SrCd$_2$Cl$_6$ (space group P-31m) by r2SCAN+rVV10 -> heat of formation -1.90 eV/atom